compound & space group & case & method & remark & result \\
\hline
BaMo₃O₁₀ & No. 14 & neutral Ba monovacancy (V_Ba), Ba-rich limit & DFT-r2SCAN & - & total magnetic moment change ΔM 0.0 Bohr magnetons \\
SrCa₂P₂ & No. 164 & O-on-P substitution (O_P) & r2SCAN+rVV10 with HSE06 band edges & - & PL FWHM (300 K, hole capture, initial charge 0) 0.45 eV \\
Sr₃Al₂Ge₄ (001) & No. 12 & Ge termination above Al & DFT-r2SCAN & - & surface energy 0.68 J m⁻² \\
AgCdAlTe₃ & No. 8 & Fe-on-Al substitution (Fe_Al), under the most favorable growth conditions for the defect & r2SCAN+rVV10 with HSE06 band edges & - & defect formation energy at the valence band maximum (q = 0) 0.45 eV; defect formation energy at the valence band maximum (q = -1) 0.93 eV; defect formation energy at the valence band maximum (q = -2) 2.65 eV \\
GaVO4 & C2/m & N on O's site, site 4i at 0.14 0 1.0 & r2SCAN with HSE06 band edges & - & number of unpaired spins in charge state +3 0.00; number of unpaired spins in charge state +2 1; number of unpaired spins in charge state +1 0.00; number of unpaired spins in charge state -1 0.00 \\
MgSi₂B₁₂ (001) & No. 62 & MgB₆ termination above Si, from the bulk band edges & DFT-r2SCAN & - & electron affinity (EA) 3.19 eV \\
cristobalite-type BPO4 & I-4 & F on O's site, in the growth that favours it most & r2SCAN with HSE06 band edges & - & defect formation energy at the valence band maximum (q = +1) -3.16 eV; defect formation energy at the valence band maximum (q = 0) 2.50 eV; defect formation energy at the valence band maximum (q = -1) 7.75 eV \\
Mg₆PdO₈ & No. 225 & O diffusion via vacancies, ion charge: -2, path: the easiest & HSE06 on a learned potential's paths & - & barrier height for migration 1.97 eV \\
alpha-NdB₃O₆ & - & Nd self-interstitial (Ndᵢ), under the most favorable growth conditions for the defect & r2SCAN with HSE06 band edges & - & defect formation energy at the valence band maximum (q = +3) -4.59 eV; defect formation energy at the valence band maximum (q = +2) -0.44 eV; defect formation energy at the valence band maximum (q = 0) 8.44 eV; defect formation energy at the valence band maximum (q = -1) 14.60 eV; defect formation energy at the valence band maximum (q = -2) 20.86 eV \\
SrAg₂SiSe₂S₂ (101̄) & No. 5 & Se termination above S & DFT-r2SCAN & - & directionally averaged tensile surface stress 1.1 N/m \\
ordered Sc₀.₂₅Ga₀.₇₅N & No. 8 & Si-on-Ga substitution (Si_Ga), 2a site at (0.5, 0, 0.49) & DD-RSH-CAM & - & (0/+) thermodynamic transition level above the valence band edge 3.72 eV; (0/+) thermodynamic transition level below the conduction band edge 0.03 eV \\
ordered MnTe₁.₅Se₀.₅ & No. 6 & - & r2SCAN+rVV10 & - & layer thickness z_max − z_min from atomic coordinates 3.26 angstrom; bulk layer spacing d 5.90 angstrom; min. interlayer contact length 3.54 angstrom \\
pseudowollastonite-type YSiO₂N & No. 15 & Zr-on-Y substitution (Zr_Y), 4e site (0, 0.01, 0.25) & DFT-HSE06 & By its imaginary polar vibration the perfect crystal would distort at 0 K, and these numbers are for the undistorted form & (0/+) thermodynamic transition level above the valence band edge 4.66 eV; (0/+) thermodynamic transition level below the conduction band edge 1.11 eV \\
wurtzite ZnO & No. 186 & Ag-S pair (Ag_Zn–S_O) & DFT-HSE06 & Ag_Zn–S_O(+5) can rearrange into a lower defect; Ag_Zn–S_O(+5) has rearranged away from the named sites; the host may rearrange around Ag_Zn–S_O(+5); Ag_Zn–S_O(+5) may not be converged; the host may rearrange around S_O(+2) & complex binding energy (isolated defects minus complex) for Ag_Zn⁺ + S_O²⁺ + 2 h⁺ ⇌ (Ag_Zn-S_O)⁵⁺ 3.82 eV \\
CdS & No. 186 & Cd monovacancy (V_Cd), 2b site (1/3, 2/3, 0.25) & r2SCAN+rVV10 with HSE06 band edges & further charges may be stable & (0/2+) thermodynamic transition level above the valence band edge 0.62 eV; (0/2+) thermodynamic transition level below the conduction band edge 1.56 eV; (2-/-) thermodynamic transition level above the valence band edge 1.23 eV; (2-/-) thermodynamic transition level below the conduction band edge 0.95 eV \\
Li3Zn2SbO6 & C2/m & self-trapped electron & DFT-r2SCAN & - & energy gain of the trapped state over the delocalized state 0.17 eV; energy level below the conduction band minimum 1.82 eV; energy cost of the lattice distortion 1.65 eV; hopping barrier 0.17 eV \\
HfO₂ & No. 29 & Si-vacancy pair (Si_Hf–V_Hf) & DFT-HSE06 & the host may rearrange around Si_Hf–v_Hf(-2); Si_Hf–v_Hf(-4) may not be converged & (4-/2-) thermodynamic transition level above the valence band edge 1.90 eV; (4-/2-) thermodynamic transition level below the conduction band edge 4.19 eV \\
bixbyite In2O3 & Ia-3 & C on O's site next to interstitial H & PBE0 & the host may rearrange around C_O–H_i(+5); C_O–H_i(+5) may not be converged & metastable (5+/6+) thermodynamic transition level above the valence band edge 1.51 eV \\
Cd8Te7Se & F-43m & (110) surface, ending in half a plane of Cd4Te4 over Cd4Te3Se & r2SCAN+rVV10 & - & surface energy 0.45 J m⁻² \\
Sc₂RuSi₂ (010) & No. 12 & Sc₂RuSi₂ termination above Sc₂RuSi₂ & DFT-r2SCAN & - & outward displacement of the outermost Ru atoms relative to the slab centre -0.08 angstrom \\
Sr₂TaO₃N & No. 63 & neutral Ta monovacancy (V_Ta), Ta-rich limit & DFT-r2SCAN & - & defect formation energy without geometry optimisation 17.18 eV; total magnetic moment change ΔM 1 Bohr magnetons \\
WMo₂Se₆ (0001) & No. 187 & Se termination above Mo, Se and Se & r2SCAN+rVV10 & - & energy per unit area to cleave the crystal 16.1 meV Å⁻²; directionally averaged tensile surface stress 0.0 N/m \\
Sc3ZrCu4 & P4/mmm & (001) surface, ending in Sc over Cu, Sc, Cu and Zr and, on the other side, ending in Cu over Sc, Cu and Zr & DFT-r2SCAN & - & γ_avg 1.76 J m⁻²; tensile surface stress averaged over both faces and all in-plane directions 1.0 N/m \\
K2NiF4-type Ca₂GeO₄ & - & neutral O monovacancy (V_O), O-rich growth conditions, 4c site at fractional coordinates (0, 0.5, 0) & DFT-r2SCAN & - & defect formation energy without geometry optimisation 5.37 eV; total magnetic moment change ΔM 0.0 Bohr magnetons \\